Q: What does PBEsol on r2SCAN geometries give for gold in place of an palladium atom in amorphous Pd80Si20 (averaged over the different sites) (remark: the same calculation in r2SCAN missed its lab check; a learned potential made the glass; sites were chosen for an easy hop of the host's atom)?
A: The activation energy of the vacancy hop relative to Pd's own (barrier difference less binding) is -0.16 eV.